Simulation summary

Crystal & Space group & Case & Theory & Remark & Lattice thermal conductivity at 300 K (with only the defect's mass change) [W/(m K)] \\
\hline
rhombohedral indium gallium zinc oxide & R3m & Mn at the Zn position, modeled as ordered, 1 x 10^20 defects per cm^3 of charge +3 and 2 unpaired spins, ignoring phonon scattering by free carriers, mean over all directions & PBEsol (partly with r2SCAN force constants) + T-matrix and Boltzmann transport & the same calculation in r2SCAN missed its lab check on dopants that give free carriers; leaves out scattering by the defect's spin or reorientation; the real, disordered material conducts heat much less well & 22.6 \\